orthorhombic TiNbPd₄ (space group Pmmm, #47) | r2SCAN+SOC | formation energy: -0.5 eV/atom
tetragonal SrCuPtSn₂ (space group I4̄m2, #119) | r2SCAN+SOC | formation energy: -0.5 eV/atom
monoclinic Sc₄Se₃Te₃ (space group Cm, #8) | r2SCAN+D3(BJ) | formation energy: -1.7 eV/atom
cubic TaRuBi (space group F4̄3m, #216) | PET-OMat-S (machine-learned potential) | formation energy: 0.1 eV/atom
ZrNi2Cu (space group I4/mmm) | HSE06 | formation energy: -0.3 eV/atom
monoclinic Ag₃In₃TeSe₅ (space group Cm, #8) | PET-OMAD-S (machine-learned potential) | formation energy: -0.3 eV/atom
rhombohedral YAuS₂ (space group R3̄m, #166) | r2SCAN | formation energy: -1.5 eV/atom
trigonal ZrVN (space group P3m1, #156) | r2SCAN+SOC | formation energy: -1.0 eV/atom
monoclinic VAu (space group P2₁/m, #11) | optB88-vdW (remark: doubtful: it includes the strain energy of another functional's geometry) | formation energy: 0.0 eV/atom
Ba2TiPbO6 (space group Amm2) | SevenNet-l3i5 (machine-learned potential) | formation energy: -2.4 eV/atom
tetragonal CdZn₄O₅ (space group I4̄m2, #119) | HSE06 | formation energy: -1.4 eV/atom
monoclinic Ta₃Mo₂WB₆ (space group C2, #5) | rev-vdW-DF2 (remark: doubtful: it includes the strain energy of another functional's geometry) | formation energy: -0.6 eV/atom
YPdMgGe2 (space group I-4m2) | PBEsol+SOC (remark: doubtful: it includes the strain energy of another functional's geometry) | formation energy: -0.8 eV/atom
trigonal Hf₂SnO₆ (space group P3̄1m, #162) | HSE06 (remark: doubtful: two programs disagree under PBEsol) | formation energy: -2.8 eV/atom
NaTlSSe (space group I212121) | PET-OMAD-S (machine-learned potential) | formation energy: -0.5 eV/atom
trigonal Ga₄B₂As₃Sb₃ (space group P3m1, #156) | PBEsol+D3(BJ) | formation energy: 0.2 eV/atom
tetragonal HfZrMoCo (space group P4mm, #99) | MACE-MPA-0 (machine-learned potential) | formation energy: -0.2 eV/atom
orthorhombic Mo₂IrNi (space group Pmm2, #25) | optB86b-vdW | formation energy: -0.2 eV/atom
tetragonal SrMg₂CuGa (space group I4mm, #107) | PET-OMAD-S (machine-learned potential) | formation energy: -0.2 eV/atom
monoclinic GeSeS (space group P2/m, #10) | LDA (remark: doubtful: it includes the strain energy of another functional's geometry) | formation energy: -0.2 eV/atom
rhombohedral PbCdSe₂ (space group R3̄m, #166) | PBEsol | formation energy: -0.5 eV/atom
tetragonal Co₄Al₃Sn (space group P4/mmm, #123) | r2SCAN | formation energy: -0.3 eV/atom
orthorhombic HfTi₂Fe (space group Immm, #71) | LAK (remark: doubtful: it includes the strain energy of another functional's geometry) | formation energy: 0.1 eV/atom
monoclinic Rb₃TaTeSePo₂ (space group Cm, #8) | WC | formation energy: -0.8 eV/atom